Simulation summary

We ran rev-vdW-DF2 on NH2 adsorbed on bare Ru(10-10) (coverage 1.09 per nm², intact) and found that its d_min(N_ads-Ru_surf) is 2.10 Å.